* potassium cuprate(III) in I41/amd, no. 141: r2SCAN+U density ρ 2.88 g/cm³, decomposition energy (negative if stable) 64 meV/atom
* cadmium beryllium selenide Cd3BeSe4 in P-43m, no. 215: r2SCAN+rVV10 density ρ 5.47 g/cm³, decomposition energy (negative if stable) 37 meV/atom, cohesive energy of the solid 3.07 eV/atom
* TlSn2TeSe2 in Imm2, no. 44: r²SCAN density ρ 6.71 g/cm³, cohesive energy of the solid 3.00 eV/atom, density of states at the Fermi level 0.237 per eV per atom
* calcium zinc carbide Ca2ZnC6 in P-3m1, no. 164: r2SCAN+rVV10 density ρ 2.79 g/cm³, decomposition energy (negative if stable) 89 meV/atom, cohesive energy of the solid 5.92 eV/atom, density of states at the Fermi level 0.32 per eV per atom
* zinc tungsten oxide Zn2W3O8 in P213, no. 198: r2SCAN+U density ρ 8.81 g/cm³, decomposition energy (negative if stable) 117 meV/atom
* intermetallic ScPt2Sn in Fm-3m, no. 225: r²SCAN density ρ 12.98 g/cm³, decomposition energy (negative if stable) 97 meV/atom, cohesive energy of the solid 5.59 eV/atom, density of states at the Fermi level 0.47 per eV per atom
* ZrZn in Pm-3m: r²SCAN density ρ 7.08 g/cm³, decomposition energy (negative if stable) -30 meV/atom, cohesive energy of the solid 3.89 eV/atom, density of states at the Fermi level 0.16 per eV per atom
* Cs4BaSr3Sb3AsO12 in P3: r²SCAN density ρ 4.86 g/cm³, decomposition energy (negative if stable) -9 meV/atom, cohesive energy of the solid 4.45 eV/atom
* silver cadmium phosphide AgCdP in F-43m, no. 216: r²SCAN density ρ 6.86 g/cm³, decomposition energy (negative if stable) 127 meV/atom, cohesive energy of the solid 2.45 eV/atom, density of states at the Fermi level 0.02 per eV per atom
* Hf2CN in P63/mmc: r²SCAN density ρ 13.20 g/cm³, decomposition energy (negative if stable) 45 meV/atom, cohesive energy of the solid 7.86 eV/atom, density of states at the Fermi level 0.14 per eV per atom
* Sc5Zr2AlC6O2 in I4/mmm, no. 139: r²SCAN density ρ 4.61 g/cm³, decomposition energy (negative if stable) 178 meV/atom, cohesive energy of the solid 6.68 eV/atom, density of states at the Fermi level 0.33 per eV per atom
* alpha-manganese(II) sulfide: r²SCAN density ρ 4.19 g/cm³, decomposition energy (negative if stable) 45 meV/atom, cohesive energy of the solid 4.17 eV/atom [lab value: density = 4 g/cm³, cohesive energy = 4.03 eV per atom]